{"compound": "O_i near the a-Al2O3/a-InGaZnO4 interface", "system": "2.3 Å into the amorphous Al2O3 from interface 1, bonded to 1 Al + 1 In + 1 O at charge +1, bonded to 2 Al + 1 In at charge -2", "method": "HISS", "remark": "one site in one model; shallow levels aren't counted; includes a wider rearrangement of the stack", "preferred charge state for a Fermi level at the valence band top of amorphous InGaZnO4 [e]": 1, "stable charge state at the CBM of amorphous InGaZnO4 [e]": -2}
{"compound": "interstitial H near the amorphous-SiO2-on-amorphous-InGaZnO4 interface (model 2)", "system": "0.6 Å from interface 1 in a-InGaZnO4, bonded to 1 O for q = +1 and to 1 In + 1 Zn for q = -1", "method": "TASK", "remark": "one site in one model; shallow levels aren't counted; includes a wider rearrangement of the stack", "preferred charge state for a Fermi level at the valence band top of amorphous InGaZnO4 [e]": 1, "stable charge state at the CBM of amorphous InGaZnO4 [e]": -1}